Calculated properties

Hg2Zn4S2TeSe3 (Cm) was studied in optPBE-vdW (remark: doubtful: it includes the strain energy of another functional's geometry), where its E$_f$ equals -0.47 eV/atom.
La$_{10}$Ag$_8$ZnCu (I4/mmm, tetragonal) was studied in r2SCAN+D3(BJ) (remark: doubtful: it includes the strain energy of another functional's geometry), where its E$_f$ equals -0.23 eV/atom.